Calculated properties

| Crystal | Space group | Case | Functional | Remark | Height of N above the film's highest atom [Å] | Shortest distance from adsorbed N to Cu [Å] |
|---|---|---|---|---|---|---|
| copper (Cu) | Fm-3m | suspended (110)-oriented film, 1.14 nm in thickness,, 9-atomic-layer slab, ordered N adsorption on the top side at a coverage of 5.5 × 10¹⁴ atoms/cm² | r²SCAN | the adsorbed layer is unstable against desorbing as molecules | 0.23 | 1.85 |